PBE+D3(BJ) gives trigonal HfZrS₂Te₂ [P3m1] a density of states N(E) averaged over approximately EF ± 0.4 eV of 0.225 states/eV per atom, a Hill shear modulus of 21.76 GPa, an isotropic Young's modulus in the Voigt–Reuss–Hill (VRH) scheme of 53.61 GPa, an elastic stiffness coefficient c11 of 92.96 GPa, an elastic stiffness coefficient c12 of 20.59 GPa and an elastic stiffness coefficient c13 of 13.37 GPa. GGA-PBEsol gives the (010) surface of monoclinic Ge₂Sb₂Te₅ [Cm] (6.0 Å thick layer) a VBM depth below vacuum of 4.38 eV. GGA-PBE gives a film, in (100) orientation, of TiAl₃ (approx. thickness 10 Å, Ag instead of the outermost Al) an average nearest-neighbor distance of 2.727 Å, a z_max − z_min of the atomic positions of 7.997 Å and a substituent–host NN distance in the slab of 2.768 Å. PBE+D3(BJ) gives monoclinic Sb₆SSe₂Te₆ [Cm] an a of 7.233 Å, a unit-cell parameter b of 12.53 Å, a lattice constant c of 9.986 Å, a mass per unit volume of 6.376 g/cc, an average nearest-neighbor distance of 2.912 Å and a β (conventional cell) of 103.9 degrees. GGA-PBEsol gives the (11-20) surface of trigonal Pb₂SSe [P3m1] (4.2 Å thick layer) an electron affinity of 3.52 eV. PBE+D3(BJ) predicts that a nanosheet of tetragonal InP [P4/nmm] (layer count 1) has a cleavage energy of 0.83 J/m2. r²SCAN gives the (001) surface of monoclinic GeSiO₄ [P2₁/c] (9.4 Å thick layer) (remark: doubtful: it includes the strain energy of another functional's geometry) a surface energy per unit area of 1.78 J/m2. r²SCAN predicts that orthorhombic IrCoCu₂Al₄ [Cmm2] has a density of states N(E) averaged over approximately EF ± 0.4 eV of 0.090 states/eV per atom. PBE+D3(BJ) predicts that a nanosheet of hexagonal WS₂ [P6₃/mmc] (thickness of 3 layers) has a cleavage energy of 0.59 J/m2. PET-MAD-S 1.6 (machine-learned potential) predicts that Ag at the In position in triclinic Sr₂Pd₂In [P-1] (substituted fraction x = 1/6) has a substitutional energy of 0.75 eV. WC predicts that the (001) surface of monoclinic GeSiN₂O [P2₁] (14.4 Å thick layer) has a VBM depth below vacuum of 6.43 eV. GGA-PBE predicts that monoclinic SnSiO₄ [P2] has a volume of 15.6 Å^3/atom.